DFT results

When B on the Te site in rhombohedral bismuth telluride (space group R3̄m) (occupying the 6c position, with site-to-neighbor distances to 3 Bi and 2 Te averaging 3.36 Å) is calculated with DD-RSH-CAM (remark: spin-orbit coupling matters here, and is left out; a charge may not be stable; this method missed its lab check), the transition level above valence band (+4/-1) is 0.27 eV and the transition level below conduction band (+4/-1) is 0.42 eV.
We ran DD-r²SCAN on Mo on the Sn site in rutile tin dioxide (most favourable atomic arrangement for each defect charge) (remark: not checked against measurements) and found that its transition level above valence band (+1/0) is 3.10 eV, its pressure coefficient of the transition level's height above the valence band (+1/0) is 17 meV/GPa and its pressure coefficient of the transition level's depth below the conduction band (+1/0) is 37 meV/GPa.
We ran r²SCAN with HSE06 band edges on interstitial Si in GaAl3P4 (space group P-43m) (an ordered alloy) (remark: a lower state may be missing; a charge may not be stable) and found that its transition level above valence band (0/-1) is 2.24 eV and its transition level below conduction band (0/-1) is 0.07 eV.
When Sc on the Zn site in ordered Mg₀.₂₅Zn₀.₇₅Se (space group P4̄3m) (chemically ordered alloy) is calculated with r²SCAN with HSE06 band edges + a polaron self-interaction correction (remark: less sure for a partly filled d or f shell; the host's gap may be too narrow; this method missed its lab check), the transition level above valence band (+1/0) is 2.31 eV and the transition level below conduction band (+1/0) is 0.33 eV.
When Bi on the Al site in ordered Ga₀.₅Al₀.₅Sb (space group P4̄m2) (chemically ordered alloy) is calculated with r²SCAN+rVV10 with HSE06 band edges (remark: spin-orbit coupling matters here, and is left out), the transition level above valence band (+1/0) is 0.62 eV and the transition level below conduction band (+1/0) is 0.47 eV.
When N on the O site complexed with Al on the La site in hexagonal lanthanum oxide (most favourable atomic arrangement for each defect charge) is calculated with HSE (remark: its two charges lie on unlike sites or axes; not checked against measurements), the transition level above valence band (+4/+2) is 1.89 eV.
We ran HSE on Co on Hf's site in HfZrO4 (space group P-1) (an ordered alloy) (remark: less sure for a partly filled d or f shell; the carriers may be the host's own; a charge may not be stable; the host's gap may be too narrow; this method missed its lab check) and found that its transition level above valence band (+3/+2) is 0.47 eV and its transition level below conduction band (+3/+2) is 4.98 eV.
We ran HISS on a missing Ge atom in α-quartz germanium dioxide (total magnetic moment 0 μB for q = 0 and 1 μB for q = -1, metastable configuration at q = -1) (remark: one charge is never the lowest (negative U); this method missed its lab check) and found that its transition level above valence band (0/-1) is 6.05 eV and its transition level below conduction band (0/-1) is 0.86 eV.
We ran HSE on a Ti interstitial defect in stibnite antimony trisulfide (space group Pnma) (remark: a lower state may be missing; less sure for a partly filled d or f shell; this method missed its lab check) and found that its transition level above valence band (+4/+3) is 0.75 eV and its transition level below conduction band (+4/+3) is 1.08 eV.
When interstitial B in GeAsSe (space group Pnna) is calculated with r²SCAN+rVV10 with HSE06 band edges (remark: a lower state may be missing; a charge may not be stable), the transition level above valence band (0/-1) is 1.39 eV, the transition level below conduction band (0/-1) is 0.88 eV, the transition level above valence band (-1/-2) is 1.92 eV, the transition level below conduction band (-1/-2) is 0.35 eV, the transition level above valence band (-2/-3) is 1.99 eV and the transition level below conduction band (-2/-3) is 0.28 eV.
When substitutional point defect Y_B in an unsupported h-BN monolayer is calculated with r²SCAN+rVV10+SOC (remark: the electrons may not be bound; such values missed their lab check), the transition level above valence band (0/-1) is 4.20 eV and the transition level relative to the vacuum level (0/-1) is -1.84 eV.
When Mg on the Ga site in ordered Ga₀.₁₂₅Al₀.₈₇₅N (space group Cm) (chemically ordered alloy) is calculated with DD-RSH-CAM (remark: this method missed its lab check), the transition level above valence band (+1/0) is 0.47 eV and the transition level below conduction band (+1/0) is 5.52 eV.